Simulation summary

r²SCAN gives an iridium substitutional on lithium (Ir_Li) in rhombohedral lithium niobate in R3c, #161 an iridium Bader net charge at a total defect charge of +6 of 2.40 e, an iridium Bader net charge at a total defect charge of +5 of 2.28 e, an iridium Bader net charge at a total defect charge of +4 of 2.07 e, an iridium Bader net charge at a total defect charge of +3 of 1.80 e, an iridium Bader net charge at a total defect charge of +2 of 1.47 e and an iridium Bader net charge at a total defect charge of -2 of 0.11 e.